Relaxed structures from a DFT study of Ti at the coincidence interface of Rh(111) with TiN(001)

They can include metastable forms and reference structures, such as a clean host or a free molecule. Learned potentials proposed many of the starting structures, and made any amorphous part.

A slab (N44Rh96Ti45), relaxed in r2SCAN with the first 38 atoms held:
185
Lattice="-2.6874 9.3093 0 -10.7495 0 0 0 0 32.61" pbc="T T F"
N -4.193 0.887 12.735
N -5.904 3.469 12.844
N -7.606 6.022 12.847
N -11.761 6.814 12.827
N -0.064 0.025 12.911
Ti -2.164 0.435 12.9
Ti -6.222 1.343 12.895
N -8.317 1.757 12.895
N -1.761 2.547 12.899
Ti -3.831 2.932 12.887
Ti -7.936 3.831 12.899
N -10.029 4.297 12.882
N -3.457 5.067 12.876
Ti -5.543 5.539 12.877
Ti -9.648 6.369 12.945
Ti -3.11 7.27 12.93
N -5.158 7.612 12.86
Ti -7.256 8.15 12.896
N -9.307 8.539 12.862
Ti -10.439 2.173 12.973
Ti -1.404 4.754 12.988
Ti -11.348 8.917 12.976
Rh -7.676 2.021 15.012
Rh -2.211 2.111 14.989
Rh -6.253 4.283 15.011
Rh -3.568 4.478 14.965
Rh -7.611 6.613 14.961
Rh -4.902 6.829 14.988
Rh -8.946 8.991 14.985
Rh -3.489 9.085 15.049
Rh -9.053 4.38 15.123
Rh -4.891 2.052 15.178
Rh -2.175 6.724 15.238
Rh -6.227 9.084 15.172
Rh -10.323 6.718 15.317
Rh -10.283 2.064 15.375
Rh -11.627 4.394 15.357
Rh -11.631 9.037 15.354
Ti -5.047 2.169 4.974
N -6.206 1.369 6.346
N -3.878 2.956 6.346
N -2.052 0.418 6.527
N -10.416 2.162 6.512
N -8.031 3.904 6.533
N -1.39 4.695 6.504
N -5.546 5.593 6.523
N -9.697 6.408 6.516
N -3.075 7.222 6.52
N -7.224 8.037 6.517
N -11.382 8.936 6.503
Ti -4.043 0.674 6.648
Ti -0.02 0.012 6.699
Ti -8.407 1.746 6.662
Ti -1.675 2.578 6.662
Ti -6.041 3.649 6.663
Ti -10.063 4.31 6.696
Ti -3.424 5.169 6.665
Ti -7.645 6.023 6.702
Ti -11.761 6.814 6.687
Ti -5.126 7.607 6.699
Ti -9.349 8.461 6.66
N -4.177 0.884 8.637
Ti -6.252 1.328 8.598
N -8.341 1.744 8.644
N -1.744 2.577 8.646
Ti -3.831 2.997 8.6
N -9.317 8.515 8.64
N -0.02 0.036 8.676
Ti -2.096 0.473 8.692
Ti -10.417 2.161 8.692
N -5.907 3.439 8.66
Ti -7.989 3.846 8.7
N -10.064 4.285 8.671
Ti -1.396 4.675 8.681
N -3.455 5.117 8.651
Ti -5.525 5.544 8.699
N -7.617 5.973 8.675
Ti -9.695 6.409 8.695
N -11.76 6.815 8.66
Ti -3.077 7.219 8.697
N -5.155 7.659 8.672
Ti -7.245 8.091 8.691
Ti -11.377 8.956 8.683
Ti -4.194 0.9 10.702
Ti -8.342 1.74 10.743
Ti -1.74 2.577 10.745
Ti -5.894 3.437 10.723
Ti -3.434 5.094 10.747
Ti -7.624 5.995 10.744
Ti -5.15 7.64 10.74
Ti -9.33 8.529 10.725
Ti -0.025 0.043 10.766
N -2.104 0.457 10.804
N -6.268 1.326 10.766
N -10.417 2.158 10.833
N -3.819 3.001 10.766
N -7.978 3.86 10.813
Ti -10.061 4.279 10.773
N -1.374 4.693 10.828
N -5.529 5.543 10.803
N -9.687 6.399 10.821
Ti -11.759 6.814 10.772
N -3.083 7.234 10.824
N -7.243 8.09 10.797
N -11.396 8.936 10.825
Rh -6.312 1.254 17.31
Rh -3.599 1.288 17.347
Rh -7.646 3.592 17.308
Rh -4.941 3.608 17.323
Rh -6.283 5.911 17.262
Rh -3.613 5.963 17.317
Rh -7.641 8.235 17.3
Rh -4.938 8.28 17.339
Rh -0.933 1.275 17.405
Rh -2.285 3.615 17.376
Rh -8.964 5.927 17.389
Rh -8.954 1.285 17.491
Rh -10.303 3.604 17.502
Rh -11.657 5.928 17.502
Rh -13.012 8.254 17.453
Rh -10.299 8.269 17.465
Rh -4.944 0.494 19.528
Rh -6.286 2.828 19.524
Rh -3.615 2.829 19.539
Rh -7.616 5.15 19.529
Rh -4.949 5.155 19.503
Rh -6.288 7.472 19.509
Rh -10.331 0.499 19.602
Rh -7.613 0.5 19.604
Rh -2.274 0.502 19.554
Rh -8.956 2.829 19.615
Rh -0.934 2.827 19.593
Rh -10.305 5.154 19.619
Rh -2.285 5.156 19.584
Rh -11.663 7.482 19.618
Rh -8.953 7.476 19.573
Rh -3.625 7.484 19.563
Rh -4.95 2.044 21.759
Rh -2.271 2.046 21.764
Rh -10.322 2.054 21.789
Rh -7.624 2.052 21.784
Rh -11.668 4.379 21.784
Rh -8.965 4.379 21.785
Rh -6.286 4.37 21.761
Rh -3.616 4.376 21.758
Rh -10.315 6.707 21.793
Rh -7.624 6.697 21.764
Rh -4.954 6.7 21.751
Rh -2.264 6.703 21.78
Rh -11.663 9.037 21.794
Rh -8.969 9.027 21.777
Rh -6.295 9.025 21.756
Rh -3.61 9.027 21.774
Rh -3.608 1.267 23.944
Rh -0.922 1.272 23.946
Rh -4.949 3.595 23.949
Rh -2.267 3.598 23.944
Rh -6.289 5.922 23.948
Rh -3.612 5.924 23.944
Rh -4.954 8.249 23.945
Rh -8.977 1.277 23.964
Rh -6.286 1.269 23.959
Rh -10.322 3.604 23.958
Rh -7.628 3.6 23.962
Rh -11.668 5.929 23.959
Rh -8.971 5.928 23.962
Rh -7.631 8.249 23.953
Rh -13.014 8.255 23.954
Rh -10.318 8.258 23.964
Rh -10.326 0.498 26.105
Rh -7.634 0.498 26.114
Rh -4.945 0.489 26.11
Rh -2.263 0.492 26.098
Rh -8.979 2.828 26.112
Rh -6.29 2.818 26.113
Rh -3.606 2.816 26.1
Rh -0.92 2.824 26.101
Rh -7.633 5.148 26.114
Rh -4.948 5.144 26.105
Rh -10.324 5.154 26.109
Rh -2.264 5.15 26.101
Rh -11.669 7.48 26.109
Rh -8.977 7.478 26.114
Rh -6.289 7.47 26.107
Rh -3.608 7.475 26.101

A slab (N44Rh96Ti45), relaxed in r2SCAN with the first 38 atoms held:
185
Lattice="-2.6874 9.3093 0 -10.7495 0 0 0 0 32.61" pbc="T T F"
N -4.193 0.887 12.735
N -5.904 3.469 12.844
N -7.606 6.022 12.847
N -11.761 6.814 12.827
N -0.064 0.025 12.911
Ti -2.164 0.435 12.9
Ti -6.222 1.343 12.895
N -8.317 1.757 12.895
N -1.761 2.547 12.899
Ti -3.831 2.932 12.887
Ti -7.936 3.831 12.899
N -10.029 4.297 12.882
N -3.457 5.067 12.876
Ti -5.543 5.539 12.877
Ti -9.648 6.369 12.945
Ti -3.11 7.27 12.93
N -5.158 7.612 12.86
Ti -7.256 8.15 12.896
N -9.307 8.539 12.862
Ti -10.439 2.173 12.973
Ti -1.404 4.754 12.988
Ti -11.348 8.917 12.976
Rh -7.676 2.021 15.012
Rh -2.211 2.111 14.989
Rh -6.253 4.283 15.011
Rh -3.568 4.478 14.965
Rh -7.611 6.613 14.961
Rh -4.902 6.829 14.988
Rh -8.946 8.991 14.985
Rh -3.489 9.085 15.049
Rh -9.053 4.38 15.123
Rh -4.891 2.052 15.178
Rh -2.175 6.724 15.238
Rh -6.227 9.084 15.172
Rh -10.323 6.718 15.317
Rh -10.283 2.064 15.375
Rh -11.627 4.394 15.357
Rh -11.631 9.037 15.354
Ti -7.233 8.072 4.737
N -2.086 0.482 6.522
N -6.283 1.341 6.524
N -10.42 2.165 6.529
N -3.813 3.016 6.496
N -7.982 3.846 6.506
N -1.372 4.694 6.524
N -5.513 5.521 6.528
N -9.704 6.377 6.526
N -3.071 7.227 6.507
N -7.242 8.083 6.544
N -11.409 8.941 6.508
Ti -4.182 1.015 6.607
Ti -7.617 5.846 6.625
Ti -5.044 7.613 6.618
Ti -9.436 8.553 6.623
Ti -10.765 0.079 6.689
Ti -8.345 1.771 6.694
Ti -1.716 2.588 6.692
Ti -5.899 3.432 6.682
Ti -10.074 4.271 6.692
Ti -3.447 5.087 6.689
Ti -11.778 6.781 6.68
N -4.189 0.891 8.618
N -5.896 3.43 8.65
N -7.607 5.969 8.649
N -5.161 7.659 8.644
Ti -7.24 8.086 8.612
N -9.322 8.51 8.645
N -0.033 0.048 8.67
Ti -2.129 0.441 8.656
Ti -6.259 1.296 8.67
N -8.344 1.739 8.669
Ti -10.42 2.155 8.709
N -1.739 2.581 8.671
Ti -3.814 2.995 8.678
Ti -7.981 3.867 8.689
N -10.055 4.277 8.669
Ti -1.37 4.706 8.696
N -3.45 5.121 8.668
Ti -5.535 5.57 8.674
Ti -9.669 6.413 8.665
N -11.759 6.812 8.656
Ti -3.085 7.243 8.68
Ti -11.397 8.922 8.685
Ti -4.185 0.884 10.7
Ti -5.901 3.449 10.722
Ti -7.618 5.996 10.737
Ti -5.157 7.639 10.733
Ti -9.327 8.521 10.734
Ti -0.032 0.043 10.762
N -2.106 0.458 10.797
N -6.27 1.325 10.793
Ti -8.343 1.739 10.752
N -10.417 2.158 10.841
Ti -1.738 2.579 10.756
N -3.818 3 10.793
N -7.975 3.861 10.81
Ti -10.053 4.279 10.771
N -1.373 4.693 10.835
Ti -3.44 5.102 10.755
N -5.529 5.543 10.795
N -9.684 6.398 10.811
Ti -11.759 6.811 10.77
N -3.087 7.234 10.814
N -7.243 8.087 10.781
N -11.396 8.936 10.824
Rh -6.306 1.256 17.31
Rh -3.593 1.291 17.346
Rh -7.641 3.594 17.307
Rh -4.935 3.61 17.323
Rh -6.278 5.913 17.262
Rh -3.608 5.965 17.317
Rh -7.636 8.237 17.301
Rh -4.932 8.283 17.337
Rh -0.928 1.277 17.406
Rh -2.28 3.617 17.377
Rh -8.958 5.93 17.388
Rh -8.948 1.287 17.49
Rh -10.297 3.606 17.502
Rh -11.651 5.929 17.502
Rh -13.006 8.256 17.453
Rh -10.294 8.272 17.463
Rh -4.936 0.497 19.528
Rh -6.278 2.831 19.523
Rh -3.607 2.832 19.539
Rh -7.608 5.153 19.528
Rh -4.941 5.158 19.503
Rh -6.28 7.475 19.508
Rh -10.323 0.502 19.601
Rh -7.605 0.503 19.603
Rh -2.266 0.505 19.553
Rh -8.948 2.832 19.613
Rh -0.926 2.83 19.593
Rh -10.297 5.156 19.619
Rh -2.277 5.159 19.584
Rh -11.654 7.485 19.617
Rh -8.946 7.479 19.571
Rh -3.618 7.487 19.563
Rh -4.94 2.048 21.759
Rh -2.261 2.05 21.763
Rh -10.312 2.058 21.788
Rh -7.614 2.055 21.782
Rh -11.658 4.383 21.784
Rh -8.955 4.383 21.784
Rh -6.276 4.374 21.76
Rh -3.606 4.379 21.758
Rh -10.305 6.711 21.791
Rh -7.615 6.701 21.763
Rh -4.944 6.704 21.751
Rh -2.254 6.707 21.78
Rh -11.654 9.041 21.793
Rh -8.96 9.031 21.776
Rh -6.286 9.029 21.755
Rh -3.6 9.031 21.773
Rh -3.597 1.271 23.943
Rh -0.912 1.277 23.945
Rh -4.938 3.599 23.948
Rh -2.256 3.603 23.944
Rh -6.278 5.927 23.947
Rh -3.601 5.928 23.943
Rh -4.943 8.253 23.944
Rh -8.966 1.281 23.963
Rh -6.276 1.274 23.958
Rh -10.311 3.609 23.957
Rh -7.617 3.604 23.961
Rh -11.657 5.933 23.958
Rh -8.96 5.933 23.961
Rh -13.003 8.259 23.953
Rh -10.307 8.262 23.963
Rh -7.621 8.253 23.952
Rh -10.315 0.502 26.104
Rh -7.623 0.502 26.113
Rh -4.934 0.493 26.109
Rh -2.252 0.497 26.098
Rh -8.967 2.832 26.111
Rh -6.279 2.823 26.112
Rh -3.595 2.821 26.099
Rh -0.909 2.828 26.1
Rh -4.936 5.148 26.104
Rh -10.313 5.158 26.108
Rh -7.622 5.152 26.113
Rh -2.253 5.155 26.1
Rh -11.658 7.485 26.108
Rh -8.966 7.482 26.113
Rh -6.278 7.474 26.106
Rh -3.596 7.48 26.1
